Q: What does r²SCAN+rVV10 give for triclinic MoPt2Se2S3Te in P1?
A: The alloy formation enthalpy from the Cm parent compounds MoPt2Se5Te and MoPt2S5Te is -1.300 meV/atom.